First-principles data

| crystal | symmetry | system | functional | work function [eV] |
|---|---|---|---|---|
| Hf$_{3}$RhCu$_{2}$ | P4/mmm, tetragonal | (101) facet, 9.2 Å film | HSE06 | 3.77 |
| dihafnium silicide (Hf$_{2}$Si) | - | (10-10)-cut slab, about 12 Å thick, with Ta for the outermost Hf | rev-vdW-DF2 | 4.35 |
| europium dicarbide (EuC$_{2}$) | I4/mmm, tetragonal | (100) facet, 9.5 Å film | HISS | 3.42 |
| La$_{2}$Ir | P-3m1, trigonal | (10-10) facet, 3.6 Å film | vdW-DF | 2.02 |
| Th$_{2}$NSbO | I-4m2, tetragonal | (100) facet, 10.0 Å film | HSE06 | 2.90 |
| WPd$_{2}$ | Immm, orthorhombic | (100) facet, 6.9 Å film | rMS-RPBEl | 4.47 |
| La$_{4}$Y$_{4}$Sc | I4/mmm, tetragonal | (101) facet, 9.1 Å film | vdW-DF | 2.07 |
| MoPt3Ni3 | P63/m | (0001) surface, 6.4 Å film | vdW-DF2 | 5.60 |
| Zr$_{3}$Ir$_{2}$PdAl$_{3}$ | P-62m, hexagonal | (10-10) facet, 12.3 Å film | HISS | 4.00 |
| Ba$_{5}$AgZn$_{4}$ | P4/mmm, tetragonal | (101) facet, 11.8 Å film | r2SCAN | 2.74 |
| CaNiAl | - | (010) film, about 8 Å thick (on the ordered crystal's own axes), with Pd for the outermost Ni | HSE06 | 3.01 |
| SrPtIn4 | Cmcm | (110) surface, 8.8 Å film | r2SCAN | 3.44 |
| ordered Hf$_{0.5}$ZrTi$_{0.5}$N | Amm2, orthorhombic | (010) facet, 3.8 Å film | PBEsol | 3.58 |
| MgPtIn | - | (100)-cut slab, about 14 Å thick, with Ga for the outermost In | HSE06 | 3.83 |
| LaZn3Si | I4mm | (100) surface, 6.2 Å film | BEEF-vdW | 3.76 |
| CoPt$_{4}$Ni | P4/mmm, tetragonal | (110) facet, 3.8 Å film | AM05 | 5.35 |